At the PET-OMat-S (machine-learned potential) level, tetragonal NbCoAl2 intermetallic [P4/mmm, no. 123] ([110], [001] shear strain component = +0.75%) shows an energy relative to the unstrained cell of 0.258 meV/atom and a shear stress of 0.756 GPa.
According to TASK, monoclinic indium aluminum arsenide (In2AlAs3) [Cc, no. 9] (+1% equibiaxial strain in (010)) has a computed smallest direct gap of 1.447 eV.
According to PET-OMat-S (machine-learned potential), NiPtAg2Co4 [P4/mmm] has a lowest optical phonon at the zone centre (negative if imaginary) of -98.36 cm⁻¹.
At the r2SCAN+D3(BJ) level, monoclinic Mo3ReS4Se4 [Pm, no. 6] shows a shortest distance from Mo to its first shell of neighbours of 2.393 Å and a longest distance from Mo to its first shell of neighbours of 2.571 Å.
According to MACE-MPA-0 (machine-learned potential), Ag5CuSn2 [Pmm2] (+3% biaxial strain in the (001) plane, other dimensions held) has an energy relative to the unstrained cell of 13.57 meV/atom and a mean in-plane stress, positive in tension of 3.571 GPa.
At the GW (G0W0@LDA) level, tetragonal RbNbO3 (rubidium niobate) [P4mm, no. 99] (remark: doubtful: the cells may differ in a second way, such as a distortion that only some of them made, so their differences needn't come from the stated change) shows a computed smallest direct gap of 4.392 eV.
According to DFT (PBEsol), trigonal magnesium zinc oxide (Mg5ZnO6) [P-3m1, no. 164] has a volume of 9.5 Å³/atom.
At the PET-OMat-S (machine-learned potential) level, rhombohedral cerium praseodymium hydride (CePrH4) [R-3m, no. 166] shows a lowest optical phonon at the zone centre (negative if imaginary) of 82.12 cm⁻¹.